DFT results

Q: What does r2SCAN+rVV10 give for copper cluster (n = 3) on a bare GaN(10-10) substrate (lowest-energy flat-lying configuration)?
A: The smallest Cu-Cu separation within the cluster is 2.33 Å, the nearest-neighbor distance to a surface N atom is 1.92 Å, the net Bader charge of the cluster is 0.42 e, the net spin magnetization of the cluster by Hirshfeld partitioning is 0.4 μB and the adhesion energy of the cluster to the support, without cluster relaxation energy (positive = attractive) is 5.38 eV.

Q: What does r2SCAN+rVV10 give for Cu6/Ta(110) (most stable 3D or vertical isomer)?
A: The smallest Cu-Cu separation within the cluster is 2.35 Å, the nearest-neighbor distance to a surface Ta atom is 2.52 Å, the net Bader charge of the cluster is -1.98 e, the net spin magnetization of the cluster by Hirshfeld partitioning is 0.0 μB and the adhesion energy of the cluster to the support, without cluster relaxation energy (positive = attractive) is 13.66 eV.